DFT results

With rev-vdW-DF2//r2SCAN+rVV10, we obtain for the reaction Ru(EtCp)2 → C14H17Ru* + H* (by C-H scission, with the H going to the surface's O; Ru(EtCp)2 = bis(ethylcyclopentadienyl)ruthenium) on (110) face of molybdenum with a half monolayer of atomic oxygen adsorbed in threefold hollow positions (2×1 periodicity) (1.12 nm² cell) (remark: r2SCAN+rVV10 missed its lab check on barriers; crowded by its periodic images) a ΔE‡ (from the adsorbed state) of 0.54 eV and a TS energy relative to separated reactants of -0.39 eV. With transition-state theory on optB88-vdW//r2SCAN+rVV10, we obtain for the reaction Si-H* + RuCp2 → Si-Ru(C5H5)* + CpH (RuCp2 = bis(cyclopentadienyl)ruthenium) on α-cristobalite SiO2(101) surface with 4.9 Si-H groups per nm² (1.63 nm² cell, gas at 10 Pa) (remark: not checked against measurements) an EA (Arrhenius) for volatile product desorption at 250 °C of 0.67 eV and a log10[k_des(product) (s⁻¹)] at 250 °C of 10.5. With optB88-vdW//r2SCAN+rVV10, we obtain for the reaction [C8H17S]* + HfCl4 → Cl* + [C8H17S]HfCl3 at a full inhibitor layer of 1-octanethiol (bound by OctSH → C8H17S* + ½ H2; 5.7 per nm²), less one molecule per cell, on clean Ru(0001) (1.57 nm² cell) (remark: not checked against measurements; from a constrained structure, not a true saddle; the products lie above the transition state; the reference layer relaxed to a lower form; the top may be a constrained point on the way into the layer) a TS energy relative to separated reactants of 0.57 eV. Calculations on the reaction RuCp2 → Ru(C5H5)* + C5H5* (RuCp2 = bis(cyclopentadienyl)ruthenium) on OH-terminated monoclinic HfO2(-111) (2.3 terminal and 2.3 bridging OH nm⁻²) (1.31 nm² cell) with optB88-vdW//r2SCAN+rVV10 (remark: r2SCAN+rVV10 missed its lab check on barriers; the adsorbed and transition states count from slightly different forms of the surface) yield a ΔE‡ (from the adsorbed state) of 1.95 eV. Calculations on the reaction Hf(NMe2)4 → Hf(NMe2)3* + NMe2* (Hf(NMe2)4 = tetrakis(dimethylamido)hafnium) at a full inhibitor layer of aniline (bound by aniline → C6H6N* + ½ H2; 3.9 per nm²), less one molecule per cell, on clean Cu(100) (1.01 nm² cell, gas at 10 Pa) with transition-state theory on rev-vdW-DF2//r2SCAN+rVV10 (remark: not checked against measurements; the product can fall back, so it assumes a further step that takes 1 s; with estimated vibrations) yield a log₁₀ of the net reaction rate per surface site (s⁻¹) at 150 °C, side reactions ignored of -21.7, a log₁₀ of the net reaction rate per surface site (s⁻¹) at 250 °C, side reactions ignored of -21.1 and a log₁₀ of the net reaction rate per surface site (s⁻¹) at 350 °C, side reactions ignored of -20.6. With transition-state theory on optB88-vdW//r2SCAN+rVV10, we obtain for the reaction Ru(EtCp)(dmpd) → C14H19Ru* + H* (by C-H scission, on the surface's metal atoms; Ru(EtCp)(dmpd) = (2,4-dimethylpentadienyl)(ethylcyclopentadienyl)ruthenium) on distorted bare cubic TaN(100) surface (1.54 nm² cell, gas at 10 Pa) (remark: r2SCAN+rVV10 missed its lab check on sticking probabilities; a higher saddle may lie on the way; a structure isn't fully relaxed; its electronic state is in doubt; other bonds change too; the ideal slab's distortion is peculiar to this cell) a log10 of the backward rate constant (s⁻¹) at 250 °C of 4.2 and a log10 γ (γ = reaction probability per collision) at 250 °C of 0.0. Calculations on the reaction SiH3(NiPr2) → SiH3* + NiPr2* (SiH3(NiPr2) = (diisopropylamino)silane) at a full inhibitor layer of aniline (bound by aniline → C6H6N* + ½ H2; 2.7 per nm²) on bare W(110) (1.48 nm² cell, gas at 10 Pa) with transition-state theory on r2SCAN+rVV10 (remark: not checked against measurements; from a constrained structure, not a true saddle; the inhibitors move aside, over an unknown barrier; with estimated vibrations) yield a log10 of the pre-exponential factor for the reaction from the adsorbed state in s⁻¹ at 250 °C of 13.1 and a log10[k(250 °C)/s⁻¹] for the adsorbed precursor state reacting of -19.6. With transition-state theory on optB88-vdW//r2SCAN+rVV10, we obtain for H2O adsorbed on a full inhibitor layer of butanoic acid (bound by nPrCOOH + NH2* → C4H7O2* + NH3; 4.3 per nm²) on non-crystalline Si3N4 with 4.3 surface NH2 and 4.3 surface NH per square nanometer (1.16 nm² cell, gas at 10 Pa) (remark: r2SCAN+rVV10 missed its lab check on layers' densities and losses; one patch of a glass that a learned potential made; the slab has a lower form) a log10(θ) at adsorption-desorption equilibrium for the intact molecule, 250 °C, reactions ignored of -6.2.